An O atom (bonded to 3 Ga; 3.17 Å from the defect) at an O vacancy holding one H (charge -1; as H on metal; the missing O was bonded to 3 Ga; nearest metals Ga at 1.6 Å, Ga at 1.9 Å, Ga at 2.1 Å, Ga at 3.2 Å and Ga at 3.4 Å) in amorphous Ga2O3 (a-Ga2O3) was studied in HSE06 on r²SCAN geometries (remark: such values missed their lab check; a learned potential made the glass; metals trap two of the electrons), where its quadrupole coupling C_Q of ¹⁷O equals 2.19 MHz. An O atom (bonded to 4 Zn; 3.93 Å from the defect) at interstitial H (charge +1; as a hydroxyl; nearest metals Zn at 2.4 Å, Zn at 2.4 Å, Zn at 2.6 Å, Zn at 2.6 Å and In at 2.7 Å) in amorphous ternary oxide containing indium and zinc in a mole ratio of 1 to 5 was studied in LAK on r²SCAN geometries (remark: such values missed their lab check; a learned potential made the glass), where its quadrupole coupling C_Q of ¹⁷O equals 2.67 MHz. Within HSE06 on r²SCAN geometries, an O atom (bonded to 3 Ga; 3.80 Å from the defect) at an O vacancy holding two H (charge +2; as one H on metal and a hydroxyl; the missing O was bonded to 2 Ga and 1 Zn; nearest metals Ga at 1.8 Å, Ga at 1.9 Å, Zn at 2.6 Å, Ga at 2.9 Å and Ga at 3.7 Å) in a-InGaZnO (In:Ga:Zn = 1:4:1) (remark: such values missed their lab check; a learned potential made the glass) is found to have a quadrupole coupling C_Q of ¹⁷O of 6.00 MHz. Within r²SCAN, an O atom (bonded to 2 In and 2 Zn; 2.78 Å from the defect) at an O vacancy holding one H (charge +1; as H on metal; the missing O was bonded to 4 In and 1 Zn; nearest metals Zn at 2.1 Å, In at 2.3 Å, In at 2.3 Å, In at 2.5 Å and In at 2.7 Å) in amorphous ternary oxide containing indium and zinc in a mole ratio of 2 to 1 (remark: such values missed their lab check; a learned potential made the glass) is found to have a quadrupole coupling C_Q of ¹⁷O of 2.22 MHz and a field-gradient asymmetry η of 0.81. An O atom (bonded to 3 In; 2.84 Å from the defect) at an O vacancy (charge 0; the missing O was bonded to 4 In; nearest metals In at 1.9 Å, In at 2.3 Å, In at 2.6 Å, In at 2.6 Å and In at 2.8 Å) in a-InGaZnO (In:Ga:Zn = 3:1:1) was studied in HSE06 on r²SCAN geometries (remark: such values missed their lab check; a learned potential made the glass; it may ionize in a larger cell), where its quadrupole coupling C_Q of ¹⁷O equals 6.01 MHz. Within LAK on r²SCAN geometries, an O atom (bonded to 2 In and 1 Zn; 3.02 Å from the defect) at an O vacancy holding one H (charge +1; as H on metal; the missing O was bonded to 1 In and 2 Ga; nearest metals Ga at 1.9 Å, In at 2.1 Å, Ga at 2.4 Å, Zn at 2.8 Å and In at 3.6 Å) in amorphous In-Ga-Zn oxide (In:Ga:Zn = 1:2:1) (remark: such values missed their lab check; a learned potential made the glass) is found to have a quadrupole coupling C_Q of ¹⁷O of 5.52 MHz. An O atom (bonded to 4 Zn; 3.15 Å from the defect) at an O vacancy (charge 0; the missing O was bonded to 1 In and 3 Zn; nearest metals Zn at 1.7 Å, In at 2.4 Å, Zn at 2.4 Å, Zn at 2.7 Å and Zn at 3.0 Å) in amorphous ternary oxide containing indium and zinc in a mole ratio of 1 to 2 was studied in r²SCAN (remark: such values missed their lab check; a learned potential made the glass), where its quadrupole coupling C_Q of ¹⁷O equals 1.68 MHz and its field-gradient asymmetry η equals 0.64. An O atom (bonded to 2 Ga and 2 Zn; to 1 Ga and 2 Zn without the defect; 2.75 Å from the defect) at interstitial H (charge -1; as H on metal; nearest metals Ga at 1.6 Å, Zn at 2.5 Å, Zn at 3.0 Å, Zn at 3.1 Å and Zn at 3.2 Å) in amorphous ternary oxide containing gallium and zinc in a mole ratio of 2 to 1 was studied in r²SCAN (remark: such values missed their lab check; a learned potential made the glass; usually not the lowest form at this charge; the sign means little, as η is near 1), where its quadrupole coupling C_Q of ¹⁷O equals -2.24 MHz and its field-gradient asymmetry η equals 0.94. An O atom (bonded to 1 In and 2 Ga; to 2 In and 2 Ga without the defect; 3.29 Å from the defect) at interstitial H (charge -1; as a hydroxyl; nearest metals Ga at 2.3 Å, Ga at 2.7 Å, Ga at 2.7 Å, Ga at 2.7 Å and In at 2.8 Å) in amorphous ternary oxide containing indium and gallium in a mole ratio of 1 to 5 was studied in LAK on r²SCAN geometries (remark: such values missed their lab check; a learned potential made the glass; metals trap two of the electrons, and in HSE06 such forms are almost never as stable as charge +1; includes a lasting rearrangement of the glass), where its quadrupole coupling C_Q of ¹⁷O equals 2.61 MHz. An O atom (bonded to 1 In and 2 Zn; to 2 In and 2 Zn without the defect; 3.12 Å from the defect) at an O vacancy holding one H (charge +1; as H on metal; the missing O was bonded to 1 In and 2 Zn; nearest metals Zn at 1.8 Å, Zn at 1.9 Å, In at 2.4 Å, In at 3.4 Å and Zn at 3.5 Å) in amorphous ternary oxide containing indium and zinc in a mole ratio of 1 to 1 was studied in r²SCAN (remark: such values missed their lab check; a learned potential made the glass), where its quadrupole coupling C_Q of ¹⁷O equals 4.53 MHz and its field-gradient asymmetry η equals 0.61. An O atom (bonded to 3 Zn at 1.91 to 1.96 Å) in amorphous Ga-Zn oxide (Ga:Zn = 1:5) (defect-free, quenched sample 4) was studied in r²SCAN (remark: such values missed their lab check; a learned potential made the glass), where its quadrupole coupling C_Q of ¹⁷O equals 3.76 MHz and its field-gradient asymmetry η equals 0.62. Within HSE06 on r²SCAN geometries, an O atom (bonded to 3 Ga at 1.88 to 1.95 Å) in amorphous ternary oxide containing indium and gallium in a mole ratio of 1 to 2 (defect-free, quenched sample 3) (remark: such values missed their lab check; a learned potential made the glass) is found to have a quadrupole coupling C_Q of ¹⁷O of 6.43 MHz. Within r²SCAN, an O atom (bonded to 3 In and 1 Zn at 1.95 to 2.56 Å) in a-InGaZnO (In:Ga:Zn = 10:1:1) (defect-free, quenched sample 7) (remark: such values missed their lab check; a learned potential made the glass) is found to have a quadrupole coupling C_Q of ¹⁷O of 2.10 MHz and a field-gradient asymmetry η of 0.15. An O atom (bonded to 2 Ga and 1 Zn; 3.87 Å from the defect) at an O vacancy with one H 4.2 Å away (charge -1; as H on metal; the missing O was bonded to 2 In and 1 Zn; the metals nearest to the vacant site are In at 1.6 Å, In at 1.8 Å, Zn at 2.2 Å, Zn at 2.6 Å and In at 3.4 Å) in low-density amorphous structure of InGaZnO4 at 5.24 grams per cubic centimetre was studied in LAK on r²SCAN geometries (remark: such values missed their lab check; a learned potential made the glass; metals trap two of the electrons, and in HSE06 such forms are almost never as stable as charge +1; the sign means little, as η is near 1), where its quadrupole coupling C_Q of ¹⁷O equals -3.68 MHz. Within LAK on r²SCAN geometries, an O atom (bonded to 2 In and 1 Ga; 3.51 Å from the defect) at an O vacancy (charge +2; the missing O was bonded to 1 In, 1 Ga and 1 Zn; nearest metals Zn at 1.7 Å, Ga at 1.9 Å, In at 2.3 Å, Ga at 3.5 Å and Ga at 3.8 Å) in a-InGaZnO (In:Ga:Zn = 2:3:1) (remark: such values missed their lab check; a learned potential made the glass) is found to have a quadrupole coupling C_Q of ¹⁷O of 4.48 MHz. An O atom (bonded to 2 In and 1 Ga; to 3 In and 1 Ga without the defect; 2.30 Å from the defect) at an O vacancy (charge 0; the missing O was bonded to 4 In; nearest metals In at 1.8 Å, In at 2.1 Å, In at 2.3 Å, In at 2.7 Å and Ga at 3.7 Å) in amorphous In-Ga oxide (In:Ga = 2:1) was studied in HSE06 on r²SCAN geometries (remark: such values missed their lab check; a learned potential made the glass), where its quadrupole coupling C_Q of ¹⁷O equals 5.31 MHz.